First-principles data

When WCr3Al2C2 (P3m1) is calculated with r2SCAN, the elastic constant C33 is 383.2 GPa, the elastic constant C44 is 147.4 GPa, the Poisson's ratio (Hill average) is 0.222, the longitudinal speed of sound in a polycrystal is 7.313 km/s, the transverse speed of sound in a polycrystal is 4.373 km/s and the elastic Debye temperature is 637.8 K.
We ran r2SCAN on Cr substituting for Mo (site 2 of 2) in Mo3VSe8 (P-6m2) (1 in 9) (remark: doubtful: it includes the strain energy of another functional's geometry) and found that its substitution energy is 1.00 eV.
When YScS3 (Cmcm) is calculated with PBEsol, the median energy of the optical transitions is 4.521 eV.
We ran HSE06+D3 on TaVMo2O11 (R3m) and found that its calculated band gap is 2.59 eV.
When a Si-for-P substitution (3-fold site) in Ca3Cu2Zn2P4 (P-3m1) (1 in every 12 substituted) is calculated with r2SCAN, the substitution energy is 1.66 eV.
We ran r2SCAN on a neutral N vacancy (next to 1 Ga and 3 Si) in Zn3Ga2Si3N8 (Cmm2) (32-atom cell, from the pure elements) and found that its formation energy is 5.43 eV.
When alpha-Sr2VO4 (I4/mmm) is calculated with MS-B86bl, the density of states within about 0.4 eV of the Fermi level is 0.265 states/eV per atom, the spin polarisation near the Fermi level is 94.44 % and the largest spin moment on one atom is 0.998 μB.
When a Sb-for-W substitution in NbW3CN3 (P-6m2) (1 in every 9 substituted) is calculated with LDA, the density of states within about 0.4 eV of the Fermi level is 0.356 states/eV per atom.
We ran rVV10 on a neutral F interstitial defect in Ta2WVS8 (Pmm2) (relative to the pure elements, supercell of 24 atoms) and found that its formation energy is -1.55 eV.
We ran HSE06 on Cu substituting for Ag in Pd5Au4Ag2 (P-1) (1 in 6) (remark: doubtful: it includes the strain energy of another functional's geometry) and found that its substitution energy is -0.02 eV.
We ran r2SCAN on a neutral Fe-on-Al antisite in Fe4CoAl (P4/mmm) (24-atom cell, from the pure elements) and found that its formation energy is 0.21 eV.
When a (11-20) slab of BaMgZn2Ga2 (P-3m1) (8.8 Å thick film) is calculated with PBEsol, the work function is 3.53 eV.
When AlSe (R-3m) is calculated with rVV10 (remark: doubtful: it relaxed to a cell whose proportions differ from the given one's by over 8%), the shear modulus (Hill average) is 16.81 GPa, the Young's modulus (Hill average) is 42.78 GPa and the Poisson's ratio (Hill average) is 0.272.
We ran r2SCAN on a neutral Ir-on-Ga antisite in Sc3Ir2Ga3 (P31m) (24 atoms/cell) and found that its mean outward shift of the defect site's first shell of neighbours is -0.070 Å and its largest shift of a host atom is 0.236 Å.
We ran r²SCAN+rVV10 on Ta substituting for V (site 3 of 4) in V2Nb2C3Si (P3m1) (25% Ta) and found that its density of states within about 0.4 eV of the Fermi level is 0.471 states/eV per atom.
When a Se-for-O substitution (site 3 of 4) in LiHZnCO4 (Pmn21) (1 in every 16 substituted) is calculated with HSE06, the lattice constant a is 3.357 Å, the lattice constant b is 5.502 Å, the lattice constant c is 9.742 Å, the mean distance from the doped site to its nearest neighbour is 1.866 Å and the change in volume per atom is 6.125 %.
When Ti2Co3Si (P63/mmc) is calculated with r2SCAN, the volume is 12.1 Å³/atom.
When the (100) surface of Na3CoO2 (P42/mnm) (9.3 Å film) is calculated with HISS, the electron affinity is 1.61 eV.
When a Ni-for-Cr substitution (site 2 of 2) in MnCr2SnO6 (R3) (1 in every 8 substituted) is calculated with r2SCAN, the net spin moment of the cell is 4 μB and the largest spin moment on one atom is 4.254 μB.
We ran MGGAC on a 2D form of ThSe2Cl2 (C2/m) (1L nanosheet) and found that its electron affinity is 3.93 eV.
When Sn3PbSSeTe2 (I4mm) is calculated with r2SCAN (remark: doubtful: it includes the strain energy of another functional's geometry), the energy of mixing from Pb4SSeTe2 and Sn4SSeTe2 in the P4mm structure is 2.404 meV/atom.
When a neutral Ti-on-Mg antisite (site 2 of 2) in Mg7TiH16 (Fm-3m) (relative to the pure elements, supercell of 24 atoms) is calculated with mBEEF (remark: doubtful), the formation energy is -1.00 eV.
When neutral interstitial As in Sc2AsTe (P63/mmc) (32 atoms/cell) is calculated with HSE06 (remark: doubtful: the average over energy may be far from the value at the Fermi level itself, and can even change the other way), the density of states within about 0.4 eV of the Fermi level is 0.386 states/eV per atom.
When TiV2 (I4/mmm) is calculated with HSE06, the calculated band gap is 0.00 eV.